* CaLaAlO4 (I4mm), element: O, face: (1 0 0): r²SCAN surface V_O formation energy 6.09 eV